First-principles data

* cesium potassium antimonide (CsK₂Sb) in Fm3̄m, (001) in-plane biaxial strain of -3%: HSE06 calculated smallest direct gap 1.649 eV; vs lab value: CsK2Sb (cubic, AlCu2Mn type, Fm-3m): band gap 1.0 eV (p-type)
* NaPt2S3 in R-3m: HSE06 calculated smallest direct gap 2.033 eV
* KRbNa₂Se₂ in P4mm: LDA calculated smallest direct gap 1.788 eV
* Zn₃CdSSe₂Te in P1, +1.6% axial strain along [001] at fixed cross-section: OFR2 calculated smallest direct gap 1.079 eV
* SrPdH₆ in R3̄m, -2.25% axial strain along [0001] at fixed cross-section: HSE06 calculated smallest direct gap 3.420 eV
* Rb₂AuF₅ in P4/mmm: HSE06 calculated smallest direct gap 2.408 eV, elastic constant C11 30.53 GPa, elastic constant C12 5.35 GPa, elastic constant C13 6.05 GPa, elastic constant C33 50.82 GPa, elastic constant C44 -40.12 GPa
* Cs₂TaOBrF₄ in I4mm: HSE06 calculated smallest direct gap 5.404 eV
* Sc2ZnGeN4 in I-4: r2SCAN+D3(BJ)-ATM calculated smallest direct gap 3.344 eV
* Ga₃BP₄ in P4̄m2: r2SCAN0 calculated smallest direct gap 2.206 eV
* Rb2SnCl2Br4 in C2/m: HSE06 calculated smallest direct gap 2.732 eV
* Rb2KTeH in P4/mmm, +1% uniaxial strain along [100]: WC calculated smallest direct gap 2.614 eV
* chalcopyrite silver gallium sulfide in I4̄2d, (001) in-plane biaxial strain of -3%: DD-r2SCANH calculated smallest direct gap 2.601 eV; vs lab value: unstrained AgGaS2 (I-42d): band gap 2.73 eV
* SnF₃ in Fm3̄m: DD-RSH-CAM calculated smallest direct gap 6.954 eV
* Li2ZnSi in F-43m: GW (G0W0 from HSE06) calculated smallest direct gap 1.774 eV
* Sc₄Se₃SCl₄ in Fmm2, (001) in-plane biaxial strain of -1%: HSE06+D3(BJ) calculated smallest direct gap 2.296 eV, energy relative to the unstrained cell 2.130 meV/atom, mean in-plane stress, positive in tension -1.482 GPa
* ordered Cd₀.₂₅Zn₀.₇₅Te in P4̄m2: LDA calculated smallest direct gap 1.068 eV
* Lu₂O₂Te in P3̄m1: HISS+SOC calculated smallest direct gap 1.103 eV
* Mg2Cd2SSe3 in P3m1, +2% biaxial strain in the (11-20) plane, other dimensions held: r2SCAN+D4 calculated smallest direct gap 1.642 eV
* FeSeS in Pmn2₁, sheared by +1.5% between the [010] and [001] axes: r2SCAN calculated smallest direct gap 1.362 eV
* scandium(III) sulfide (Sc₂S₃) in R3̄: HSE12+SOC calculated smallest direct gap 3.163 eV; vs lab value: Sc2S3 (Fddd): band gap 2.8 eV
* Sc₂InAl₂N₅ in R3̄m, (0001) in-plane biaxial strain of -1.2%: TASK calculated smallest direct gap 2.439 eV
* CsZnBiF₆ in P312, (101̄0) in-plane biaxial strain of -1%: TASK calculated smallest direct gap 6.639 eV
* CdZn₂Te₃ in Cc, (001) in-plane biaxial strain of +1.5%: PBEsol calculated smallest direct gap 0.820 eV
* BeZnSeTe in Pmm2, +1% uniaxial strain along [001]: LDA calculated smallest direct gap 1.367 eV
* ordered Mg₀.₂₅Zn₀.₇₅Se in P4̄3m: HSE06 calculated smallest direct gap 2.601 eV
* ordered AuBr₀.₅I₀.₅ in P4̄2₁m, at a pressure of 0.5 GPa: HSE06+D3(BJ) calculated smallest direct gap 2.633 eV
* ordered In₀.₂₅Ga₀.₇₅Sb in R3m: r2SCAN (remark: doubtful: the gap is so narrow that the bands may be crossed or inverted) calculated smallest direct gap 0.018 eV; vs lab value: In0.25Ga0.75Sb (alloy, F-43m): band gap 0.5 eV (polycrystal, 300 K, electrical and optical)
* ordered Cd₀.₆Hg₀.₄Te in I4̄m2: MS1 calculated smallest direct gap 0.156 eV
* 2H-tin disulfide, +1.6% axial strain along [112̄0] at fixed cross-section: r2SCAN+D3(BJ) calculated smallest direct gap 2.210 eV; vs lab value: unstrained SnS2 (CdI2 type, P-3m1): smallest direct gap 2.88 eV (single crystal, forbidden direct transitions, optical absorption)
* Cd3Mg3Se5Te in P3m1: CAM-B3LYP calculated smallest direct gap 4.386 eV
* Pb₃SeTe₂ in Immm, at the lattice parameters of Ba₃SeTe₂: DD-PBE0+SOC calculated smallest direct gap 0.389 eV
* Al₃As₂Sb in Imm2: PBEsol+D3 calculated smallest direct gap 1.038 eV